Simulation summary

| compound | space group | case | method | remark | highest optical phonon frequency at Γ [1/cm] | observed |
|---|---|---|---|---|---|---|
| PbSi3Ge4 | R3m | - | PBEsol | without LO-TO splitting | 379 | - |
| Na2SrPbI6 | R3 | - | r²SCAN | without LO-TO splitting | 140 | - |
| In4Co4BiSb3 | P-43m | +1% uniaxial strain along [110] | PET-OMat-S (machine-learned potential) | without LO-TO splitting | 185 | - |
| germanium | P43212 | - | PET-OMAD-S (machine-learned potential) | without LO-TO splitting | 274 | Ge (diamond type, Fd-3m): highest zone-centre phonon = 301 cm⁻¹ (Raman scattering) |
| MgAl2SnO6 | R3 | (0001) biaxial strain, ε = +1.5% | PBEsol | without LO-TO splitting | 667 | - |
| WAl2 | Cmcm | at 6 GPa | HSE06 | without LO-TO splitting | 453 | - |
| Ti3InN | Pm-3m | - | SG4 | without LO-TO splitting | 603 | - |
| CdZn3SeTeS2 | Pmm2 | - | PET-OMat-S (machine-learned potential) | without LO-TO splitting | 289 | - |
| Ag2CdSiSe3Te | Cm | (100) biaxial strain, ε = -1.5% | HSE06 | without LO-TO splitting | 418 | - |
| ordered Mg0.5Cd0.25Zn0.25Te | R3m | - | HSE06 | without LO-TO splitting | 282 | - |
| wurtzite beryllium oxide | P63mc | - | r²SCAN | without LO-TO splitting | 890 | highest zone-centre phonon = 1097 cm⁻¹ (bromellite, Raman) |
| Rb5NaC2O6F2 | Pm | - | r²SCAN | without LO-TO splitting | 1435 | - |